First-principles data

We ran r²SCAN on Ag3LaSr (Cmcm) and found that its electric field gradient V_zz at Sr is -0.85 ×10²¹ V/m², its strontium electric field gradient (EFG) asymmetry parameter is 0.65, its absolute value of eQV_zz/h at the strontium nucleus is 6.26 MHz, its frequency of the uppermost Sr NQR line is 1.01 MHz, its electric field gradient V_zz at La is -0.55 ×10²¹ V/m² and its lanthanum electric field gradient (EFG) asymmetry parameter is 0.86.
We ran r²SCAN on AlMnHf2 (P4/mmm) and found that its electric field gradient V_zz at Hf is 3.54 ×10²¹ V/m², its hafnium electric field gradient (EFG) asymmetry parameter is 0.00, its absolute value of eQV_zz/h at the hafnium nucleus is 289 MHz, its frequency of the uppermost Hf NQR line is 61.9 MHz, its electric field gradient V_zz at Mn is 1.89 ×10²¹ V/m² and its manganese electric field gradient (EFG) asymmetry parameter is 0.00.
When PdSiSe (Pca2_1) is calculated with r²SCAN, the electric field gradient V_zz at Si is 2.62 ×10²¹ V/m², the silicon electric field gradient (EFG) asymmetry parameter is 0.21, the electric field gradient V_zz at Se is 5.69 ×10²¹ V/m² and the selenium electric field gradient (EFG) asymmetry parameter is 0.22.
When RuLaGe2Si (I4mm) is calculated with r²SCAN, the electric field gradient V_zz at Si is -3.97 ×10²¹ V/m² and the silicon electric field gradient (EFG) asymmetry parameter is 0.00.
We ran r²SCAN+rVV10 on C26H34Br4Ru2 (P-1) and found that its electric field gradient V_zz at Ru is 8.49 ×10²¹ V/m², its ruthenium electric field gradient (EFG) asymmetry parameter is 0.64, its absolute value of eQV_zz/h at the ruthenium nucleus is 94.5 MHz and its frequency of the uppermost Ru NQR line is 26.5 MHz.
When Mg2Ag3SbO6 (P3_112) is calculated with r²SCAN, the electric field gradient V_zz at Sb is 4.87 ×10²¹ V/m², the antimony electric field gradient (EFG) asymmetry parameter is 0.01, the absolute value of eQV_zz/h at the antimony nucleus is 63.9 MHz and the frequency of the uppermost Sb NQR line is 19.2 MHz.
When Sr2PoBr2 (P-3m1) is calculated with r²SCAN+rVV10, the electric field gradient V_zz at Sr is 1.70 ×10²¹ V/m², the strontium electric field gradient (EFG) asymmetry parameter is 0.00, the absolute value of eQV_zz/h at the strontium nucleus is 12.5 MHz, the frequency of the uppermost Sr NQR line is 2.09 MHz, the electric field gradient V_zz at Po is -6.24 ×10²¹ V/m² and the polonium electric field gradient (EFG) asymmetry parameter is 0.00.
When AlGa2IrGd3Ge2 (Amm2) is calculated with r²SCAN, the electric field gradient V_zz at Ga is -9.70 ×10²¹ V/m², the gallium electric field gradient (EFG) asymmetry parameter is 0.35, the absolute value of eQV_zz/h at the gallium nucleus is 40.1 MHz, the frequency of the uppermost Ga NQR line is 20.5 MHz, the electric field gradient V_zz at Al is -3.59 ×10²¹ V/m² and the aluminum electric field gradient (EFG) asymmetry parameter is 0.31.
We ran r²SCAN on PtLa2CaO6 (P2_1/c) and found that its electric field gradient V_zz at Ca is -0.62 ×10²¹ V/m², its calcium electric field gradient (EFG) asymmetry parameter is 0.49, its absolute value of eQV_zz/h at the calcium nucleus is 0.610 MHz, its frequency of the uppermost Ca NQR line is 0.128 MHz, its electric field gradient V_zz at La is -12.7 ×10²¹ V/m² and its lanthanum electric field gradient (EFG) asymmetry parameter is 0.26.
We ran r²SCAN+rVV10 on Sr2Au2Bi3 (C2/m) and found that its electric field gradient V_zz at Sr is 1.88 ×10²¹ V/m², its strontium electric field gradient (EFG) asymmetry parameter is 0.14, its absolute value of eQV_zz/h at the strontium nucleus is 13.9 MHz and its frequency of the uppermost Sr NQR line is 2.31 MHz.
When Ru3NiAs6P2 (P2/m) is calculated with r²SCAN, the electric field gradient V_zz at Ni is 2.30 ×10²¹ V/m², the nickel electric field gradient (EFG) asymmetry parameter is 0.78, the absolute value of eQV_zz/h at the nickel nucleus is 9.01 MHz, the frequency of the uppermost Ni NQR line is 4.94 MHz, the electric field gradient V_zz at P is -7.97 ×10²¹ V/m² and the phosphorus electric field gradient (EFG) asymmetry parameter is 0.02.
When Sr4CaF10 (I4/m) is calculated with r²SCAN, the electric field gradient V_zz at Sr is 0.90 ×10²¹ V/m², the strontium electric field gradient (EFG) asymmetry parameter is 0.84, the absolute value of eQV_zz/h at the strontium nucleus is 6.64 MHz, the frequency of the uppermost Sr NQR line is 1.04 MHz, the electric field gradient V_zz at Ca is 0.021 ×10²¹ V/m² and the calcium electric field gradient (EFG) asymmetry parameter is 0.00.
When SnY4GeC (Cmcm) is calculated with r²SCAN, the electric field gradient V_zz at C is 1.21 ×10²¹ V/m² and the carbon electric field gradient (EFG) asymmetry parameter is 0.01.
We ran r²SCAN+rVV10 on Nb2Tl5Cl12 (C2/m) and found that its electric field gradient V_zz at Nb is 7.72 ×10²¹ V/m², its niobium electric field gradient (EFG) asymmetry parameter is 0.46, its absolute value of eQV_zz/h at the niobium nucleus is 59.7 MHz and its frequency of the uppermost Nb NQR line is 9.78 MHz.
When Sr2Cu3ZnSn4 (P-4m2) is calculated with r²SCAN, the electric field gradient V_zz at Sr is 2.54 ×10²¹ V/m², the strontium electric field gradient (EFG) asymmetry parameter is 0.38, the absolute value of eQV_zz/h at the strontium nucleus is 18.7 MHz, the frequency of the uppermost Sr NQR line is 3.08 MHz, the electric field gradient V_zz at Zn is -1.88 ×10²¹ V/m² and the zinc electric field gradient (EFG) asymmetry parameter is 0.00.
We ran r²SCAN+rVV10 on GaIn2F5 (C2/c) and found that its electric field gradient V_zz at In is -8.99 ×10²¹ V/m², its indium electric field gradient (EFG) asymmetry parameter is 0.56, its absolute value of eQV_zz/h at the indium nucleus is 168 MHz, its frequency of the uppermost In NQR line is 27.2 MHz, its electric field gradient V_zz at Ga is 6.83 ×10²¹ V/m² and its gallium electric field gradient (EFG) asymmetry parameter is 0.43.